Calculated properties

| formula | symmetry | functional | remark | mixing energy relative to KZnF₃ and KMgF₃ in the Pm-3m structure [meV per atom] |
|---|---|---|---|---|
| K₂MgZnF₆ | #225 | r²SCAN | doubtful: it includes the strain energy of another functional's geometry | 2.252 |